Calculated properties

| crystal | space group | system | functional | remark | result |
|---|---|---|---|---|---|
| Cl interstitial in an amorphous Ga-Zn mixed oxide (Ga:Zn = 1:5 by moles of metal) | - | at a site where it rests at charge -1 as a chloride ion, with Cl bonded to Zn at 2.36 Å, Zn at 2.60 Å, Zn at 2.82 Å, Fermi level at the conduction band minimum, against ½Cl2 | HISS | a learned potential made the glass; not checked against measurements; one site in one model | E_form, charge state -1 -1.34 eV |
| interstitial oxygen in amorphous InGaZnO₄ quenched at 270 K/ps | - | - | HSE06 (relaxed in HSE06) | a learned potential made the glass; not checked against measurements, and a related check on crystals missed | standard deviation among sites of the thermodynamic charge transition level (0/-2) 0.14 eV; standard deviation among sites of the thermodynamic charge transition level (0/-1) 0.28 eV; standard deviation among sites of the thermodynamic charge transition level (-1/-2) 0.26 eV; standard deviation over sites of the (0/-2) transition level above the valence band maximum 0.18 eV; standard deviation over sites of the (0/-1) transition level above the valence band maximum 0.33 eV; standard deviation over sites of the (-1/-2) transition level above the valence band maximum 0.24 eV |
| clean W(100) surface | - | one impact of a neutral 8 eV He atom, incident along the normal, on a line that passes 1.63 Å from W at the top and 1.06 Å from W 1.5 Å below the top, slab at 0 K, at the moment of the greatest force on the projectile | RPBE on r²SCAN geometries | not checked against measurements; one trajectory, not a mean | relative potential energy (reference: substrate at rest, projectile far from the surface) 7.25 eV |
| asymmetric 65° grain boundary (5 -2 11)/(-6 -1 9) in D022 Al3Ti | - | - | r2SCAN | not checked against measurements | grain boundary energy 1.28 J m⁻² |
| 3C-silicon carbide | #216 | lanthanum hopping between interstitial positions, path: the lowest for long-range travel, charge +3 | r2SCAN | not checked against measurements | lowest eigenvalue of the saddle-point elastic dipole tensor relative to the orientation-averaged ground state (positive for lattice expansion) -17.1 eV; intermediate principal value of the saddle-point elastic dipole tensor relative to the orientation-averaged ground state (positive = expansive) 8.1 eV; max. principal value of the migration dipole tensor, transition state minus orientational average of the ground state (> 0 for expansion) 11.9 eV |
| TiC | Fm-3m | randomly placed Si atoms on Ti sites, 12.0 per 100 lattice sites, or 24% of the Ti sites, atoms at rest, averaged over directions | r²SCAN + Kubo-Greenwood on PBEsol geometries | not checked against measurements; over 15% unsure, as the sampled cells differ; the extrapolation to zero broadening is over 20% unsure; the cells have too few levels near the Fermi level for a sure extrapolation | residual electrical resistivity 38.2 micro-ohm cm; concentration-normalised residual resistivity of the defects 3.2 μΩ cm per % of sites |
| SnO₂ (P42/mnm) doped on the Sn site at an atomic ratio W/(W+Sn) of 6.25% (1.7×10²¹ cm⁻³) | - | periodic array of neutral dopants, at the undoped r2SCAN lattice, no spin-orbit coupling | TASK on r²SCAN geometries | not checked against measurements; dopant states pin the Fermi level, so the carrier count is an estimate | mean energy of the minority-spin W d level in the conduction band (above the valence band edge) 5.47 eV; bottom of the minority-spin W d level in the conduction band (above the valence band edge) 4.80 eV; top of the minority-spin W d level in the conduction band (above the valence band edge) 5.99 eV; occupation of the minority-spin W d state in the CB 0.0 %; share on W of the minority-spin W d level in the conduction band 62 % |
| H transfer from adsorbed CH₃CHCH to the Mo/Si-terminated tetragonal MoSi₂(110) surface to give CH₃CCH* and H* | - | - | r²SCAN+rVV10//rev-vdW-DF2 | not checked against measurements | reaction energy at infinite separation of the adsorbed species -0.46 eV |